Computed values

| crystal | symmetry | system | method | remark | result |
|---|---|---|---|---|---|
| Hf₂TiSe₄Te₂ | - | neutral Se monovacancy (site 2 of 4) in a sheet, cell size N_atoms = 27 | optB88-vdW | - | density of states N(E) averaged over approximately E_F ± 0.4 eV 0.526 states/eV per atom |
| Ca₂Cu₃AlGe₄ | #115 | neutral N at an interstitial site, cell size N_atoms = 30 | HSEsol | - | density of states N(E) averaged over approximately E_F ± 0.4 eV 0.217 states/eV per atom |
| LaBiRu₂O₆ | #146 | - | PBEsol | doubtful: the average over energy may be far from the value at the Fermi level itself, and can even change the other way | density of states N(E) averaged over approximately E_F ± 0.4 eV 0.709 states/eV per atom |
| Sc₃Rh₂PdGa₃ | #157 | neutral antisite Ga on the Rh sublattice, cell size N_atoms = 27 | MS2 | - | density of states N(E) averaged over approximately E_F ± 0.4 eV 0.598 states/eV per atom |
| A15 triniobium aluminide | #223 | - | LDA | - | density of states N(E) averaged over approximately E_F ± 0.4 eV 1.315 states/eV per atom |
| LaPdZn₂Si | #44 | In substituting for Si, 20% In substitution | r2SCAN | - | density of states N(E) averaged over approximately E_F ± 0.4 eV 0.480 states/eV per atom |
| NbIr3 | Pm-3m | - | r²SCAN+D3(BJ) | - | density of states N(E) averaged over approximately E_F ± 0.4 eV 0.384 states/eV per atom |
| Co₅Ni | #189 | neutral Ni monovacancy, cell size N_atoms = 36 | PBEsol | - | density of states N(E) averaged over approximately E_F ± 0.4 eV 0.967 states/eV per atom; spin polarisation of the electronic states near the Fermi level -52.31 %; total magnetic moment per cell 51.98 Bohr magnetons; maximum local spin moment 1.700 Bohr magnetons |
| TaNb₇ | #139 | neutral Ta monovacancy, cell size N_atoms = 32 | GAM | - | density of states N(E) averaged over approximately E_F ± 0.4 eV 1.415 states/eV per atom |
| InSnSb | R3m | - | HSE06 | - | density of states N(E) averaged over approximately E_F ± 0.4 eV 0.363 states/eV per atom |
| WTiO₄ | #119 | - | PBEsol | doubtful: a reported test of magnetic order or of stability may not show what is said of it | density of states N(E) averaged over approximately E_F ± 0.4 eV 0.317 states/eV per atom |
| TaNbMo₆ | #123 | - | mBEEF | - | density of states N(E) averaged over approximately E_F ± 0.4 eV 0.516 states/eV per atom |
| Ti₃VMn₄ | #123 | neutral antisite vanadium on the Mn sublattice (8-fold site), cell size N_atoms = 32 | MS1 | doubtful | density of states N(E) averaged over approximately E_F ± 0.4 eV 0.820 states/eV per atom; spin polarisation of the electronic states near the Fermi level -51.34 %; total magnetic moment per cell 8.93 Bohr magnetons; maximum local spin moment 1.959 Bohr magnetons |
| Ti₃Mo₄RuN₈ | #8 | neutral N monovacancy (site 6 of 8), cell size N_atoms = 32 | HSE06 | - | density of states N(E) averaged over approximately E_F ± 0.4 eV 0.236 states/eV per atom |
| Pd₂Au | #139 | - | HSEsol | - | density of states N(E) averaged over approximately E_F ± 0.4 eV 0.753 states/eV per atom |
| Cu₃BiS₄ | #121 | - | PBEsol | - | density of states N(E) averaged over approximately E_F ± 0.4 eV 0.575 states/eV per atom |
| Ti2Pt2Se7Te | Pm | Fe substituting for Pt (next to 5 Se and 1 Te), 1 in 4 | r2SCAN | - | density of states N(E) averaged over approximately E_F ± 0.4 eV 0.375 states/eV per atom; spin polarisation of the electronic states near the Fermi level -5.31 %; total magnetic moment per cell 1.931 Bohr magnetons; maximum local spin moment 2.155 Bohr magnetons |
| Fe₈Zn | #139 | neutral B at an interstitial site, cell size N_atoms = 27 | HSE06 | - | density of states N(E) averaged over approximately E_F ± 0.4 eV 0.343 states/eV per atom; spin polarisation of the electronic states near the Fermi level -39.40 %; maximum local spin moment 3.005 Bohr magnetons |
| TiNb2Ru4Al | R-3m | neutral Ti-on-Nb antisite, 32-atom cell | PBEsol | - | density of states N(E) averaged over approximately E_F ± 0.4 eV 0.459 states/eV per atom |
| YGaGe | #156 | neutral Ge monovacancy, cell size N_atoms = 24 | HSE06 | - | density of states N(E) averaged over approximately E_F ± 0.4 eV 0.284 states/eV per atom |
| Si₅C | #115 | - | LDA | - | density of states N(E) averaged over approximately E_F ± 0.4 eV 0.059 states/eV per atom |
| Hf₂Ta₃Nb₃C₈ | #12 | - | r²SCAN+rVV10 | - | density of states N(E) averaged over approximately E_F ± 0.4 eV 0.301 states/eV per atom |
| Hf₃Zr₃NbN₇ | #8 | O substituting for N (site 5 of 7), site fraction 1/21 | HSE06 | - | density of states N(E) averaged over approximately E_F ± 0.4 eV 0.278 states/eV per atom |
| RhCu₂Al₄ | #65 | neutral antisite Cu on the Rh sublattice, cell size N_atoms = 42 | HSE06 | - | density of states N(E) averaged over approximately E_F ± 0.4 eV 0.182 states/eV per atom |
| Ti₃Ru | #123 | Mg substituting for Ti (14-fold site), site fraction 1/24 | r²SCAN+SOC | - | density of states N(E) averaged over approximately E_F ± 0.4 eV 1.043 states/eV per atom |
| Ba2Cu4GeSb3 | P-4m2 | - | r2SCAN | - | density of states N(E) averaged over approximately E_F ± 0.4 eV 0.338 states/eV per atom |
| Ca₂Ni₄PAs₃ | #115 | S substituting for P, site fraction 1/4 | SG4 | - | density of states N(E) averaged over approximately E_F ± 0.4 eV 0.566 states/eV per atom |
| SrCa7 | Fm-3m | Na substituting for Sr, 1 in 4 | r²SCAN+SOC | - | density of states N(E) averaged over approximately E_F ± 0.4 eV 1.082 states/eV per atom |
| β1-Cu₃Al | - | Li substituting for Cu (next to 4 Al and 4 Cu), 4.17% Li substitution | vdW-DF3-opt2 | - | density of states N(E) averaged over approximately E_F ± 0.4 eV 0.274 states/eV per atom |
| HfPt₄Se₁₀ | #164 | neutral antisite Hf on the Pt sublattice (site 1 of 2), cell size N_atoms = 45 | rVV10 | - | density of states N(E) averaged over approximately E_F ± 0.4 eV 0.265 states/eV per atom |
| TiMo₆Al | #12 | - | HSE06 | - | density of states N(E) averaged over approximately E_F ± 0.4 eV 0.573 states/eV per atom |
| CaRh₂O₆ | #162 | neutral Rh monovacancy, cell size N_atoms = 27 | PBEsol | doubtful | density of states N(E) averaged over approximately E_F ± 0.4 eV 0.663 states/eV per atom; spin polarisation of the electronic states near the Fermi level 8.52 %; total magnetic moment per cell 2.693 Bohr magnetons; maximum local spin moment 0.607 Bohr magnetons |